Calculations on K2NaAlF6 (Fm-3m) with DFT (r2SCAN) yield a density of 3.04 g/cm³, an energy above competing phases of -47 meV/atom and a cohesive energy of 4.64 eV/atom. When it is measured, the density is 2.99 g/cm³ (elpasolite, measured specific gravity).
Calculations on a wurtzite HgSe(21-30) slab (P63mc, hexagonal) with DFT (PBEsol) yield a surface energy of 0.17 J/m2.
Calculations on a V3S(110) slab (P42/nbc, tetragonal) with DFT (r2SCAN) yield a surface energy of 1.72 J/m2.
With evGW0, we obtain for InAlO3 (P63/mmc, hexagonal) a calculated band gap of 5.06 eV.
Calculations on a MnFeB3(131) slab (Cmcm, orthorhombic) with DFT (r2SCAN) yield a work function of 4.73 eV.
Calculations on YMoO3 (Pnma) with PBEsol+DMFT at 600 K yield a share of one kind of magnetic ion in the states at the poorer edge of the gap by DMFT of 74 %.
With r²SCAN+rVV10, we obtain for a C13H7NF4(101) slab (P-1, triclinic) a surface energy of 0.11 J/m2.
Calculations on Ti3TlBi5 (P6/mmm, hexagonal) with r²SCAN+rVV10 yield a volume of 28.2 Å³/atom.